Calculated properties

Calculations on an Y adatom on Mo(110) with RPBE (remark: the same calculation in r2SCAN+rVV10 missed its lab check on metal adatoms) yield an adsorption energy from the free atom (negative if bound) of -4.460 eV. With HSE06+D3(BJ)//r²SCAN+rVV10, we obtain for a single Ge adatom on monolayer 1T-ZrS2 (remark: not checked against measurements; the program warned about an electronic state; may depend on the cell and k-mesh) an adsorption energy from the free atom (negative if bound) of -2.370 eV. With RPBE, we obtain for a single W adatom on Al(111) with Ag in a quarter of its top layer (remark: the same calculation in r2SCAN+rVV10 missed its lab check on metal adatoms; the adatom is metastable, as it's lower once it enters or rearranges the surface; functionals disagree on its spin; the added element's arrangement is assumed) an adsorption energy from the free atom (negative if bound) of -3.164 eV. With RPBE, we obtain for a single Sn adatom on Zn(0001) (remark: the same calculation in r2SCAN+rVV10 missed its lab check on metal adatoms) an adsorption energy from the free atom (negative if bound) of -2.005 eV. With r²SCAN+rVV10, we obtain for a single Pt adatom on Au(111) with both in-plane lattice constants reduced by 1.5% (remark: this method missed its lab check on metal adatoms) an adsorption energy from the free atom (negative if bound) of -4.083 eV. Calculations on a single Co adatom on Ir(111) under 3% of biaxial compression with RPBE (remark: the same calculation in r2SCAN+rVV10 missed its lab check on metal adatoms) yield an adsorption energy from the free atom (negative if bound) of -3.278 eV. Calculations on a single Co adatom on Pt(111) under 1.5% of biaxial tension with r²SCAN+rVV10 (remark: this method missed its lab check on metal adatoms; the slab's magnetism may be an artefact) yield an adsorption energy from the free atom (negative if bound) of -4.222 eV. Calculations on one Ni adatom on graphene stretched biaxially by 3% with rev-vdW-DF2 (remark: the same calculation in r2SCAN+rVV10 missed its lab check on metal adatoms; the program warned about an electronic state) yield an adsorption energy from the free atom (negative if bound) of -1.873 eV. With RPBE, we obtain for a single Sn adatom on Cu(100) (remark: the same calculation in r2SCAN+rVV10 missed its lab check on metal adatoms) an adsorption energy from the free atom (negative if bound) of -3.161 eV. With rev-vdW-DF2, we obtain for a single Mo adatom on monolayer h-BN under 1.5% of biaxial tension (remark: the same calculation in r2SCAN+rVV10 missed its lab check on metal adatoms) an adsorption energy from the free atom (negative if bound) of -0.268 eV.